First-principles data

| Formula | Space group | Case | Theory | Volume [Å3/atom] |
|---|---|---|---|---|
| YNiLiSi2 | I-4m2, tetragonal | - | r²SCAN | 16 |
| CdSb2 | I4122 | -0.75% biaxial strain in the (110) plane | DFT-LDA | 30 |
| Ag2ZnO4 | I41/a, tetragonal | - | PET-OMat-S+D3(BJ) (machine-learned potential) | 12 |
| RbIr2As2 | I4/mmm, tetragonal | - | GGA-PBEsol | 22 |